Calculated properties

## polar orthorhombic (Pca21) HfO2 with Y on 12.5% of the cation sites and compensating vacancies on 3.12% of the O sites, relaxed lattice parameters and positions (zero stress), one Hf28Y4O62 SQS, no configurational averaging
HSE06 results
remark: not checked against measurements
average high-frequency dielectric constant ε∞: 4.28

## hexagonal ZnO (P63mc) in which Hf substitutes for 2.08% of the Zn (dopant concentration 8.8×10²⁰ cm⁻³), periodic charge-neutral doping, pristine r2SCAN lattice constants, SOC not included
TASK on r2SCAN geometries results
remark: the same calculation in HSE06 missed its lab check
calculated electron-induced band gap change in the pristine host (jellium model, equal carrier density): -0.093 eV
blue shift of the absorption edge of the undoped host at the same electron concentration in jellium: 1.509 eV
conductivity effective mass of the undoped host with an equal electron concentration in jellium: 0.503 m₀
unscreened Drude plasma energy with the dopants replaced by jellium at the same free-electron density: 2.20 eV